Simulation summary

r2SCAN-D4//ωB97X-D3(BJ) predicts that the gas-phase dissociative ionization e⁻ + Sc(SiMe3)Cl2 → ScCl2 + SiMe3⁺ + 2 e⁻ (remark: not checked against measurements) has a thermochemical threshold at 0 K of 8.47 eV.

B2GP-PLYP-D3(BJ)//ωB97X-D3(BJ) predicts that the gas-phase dissociative ionization e⁻ + ZnEt2(NH3) → ZnEt2 + NH3⁺ + 2 e⁻ (remark: not checked against measurements) has a thermochemical threshold at 0 K of 10.35 eV.

r2SCAN-D4//ωB97X-D3(BJ) predicts that the gas-phase ion-pair formation e⁻ + WMe6 → WMe5⁺ + CH3⁻ + e⁻ (remark: not checked against measurements) has a thermochemical threshold at 0 K of 7.86 eV.

ωB97M-V//ωB97X-D3(BJ) predicts that the gas-phase dissociative ionization e⁻ + InCl3(OMe2) → InCl3⁺ + Me2O + 2 e⁻ (remark: not checked against measurements) has a thermochemical threshold at 0 K of 12.06 eV.

r2SCAN-D4//ωB97X-D3(BJ) gives the gas-phase dissociative ionization e⁻ + MoCpCl(CO) → MoCl(CO) + Cp⁺ + 2 e⁻ (remark: not checked against measurements) a thermochemical threshold at 0 K of 11.88 eV.

PBE0-D3(BJ)//ωB97X-D3(BJ) predicts that the gas-phase dissociative electron attachment e⁻ + Hf(CF3)(OMe)3 → Hf(OMe)3 + CF3⁻ (remark: not checked against measurements) has a thermochemical threshold at 0 K of 1.84 eV.

ωB97M-V//ωB97X-D3(BJ) predicts that the gas-phase ion-pair formation e⁻ + SeMe(CF3) → SeMe⁺ + CF3⁻ + e⁻ (remark: not checked against measurements) has a thermochemical threshold at 0 K of 9.79 eV.

B2GP-PLYP-D3(BJ)//ωB97X-D3(BJ) gives the reaction SiCl$_2$(SH)(g) + e⁻ → SiCl(SH)⁻(g) + Cl(g) (remark: not checked against measurements) a thermochemical threshold at 0 K of 1.88 eV.